[r²SCAN+rVV10] freestanding (111)-oriented cubic Fm-3m HfO₂ thin film with a thickness of 5 cation layers, H₂O coverage of 2 per 44 Å² on each side (remark: not checked against measurements; the film left that phase as it relaxed, and what it became depends on the search; sensitive to the arrangement of H): absolute value of the vacuum-level discontinuity across the film = 0.00 eV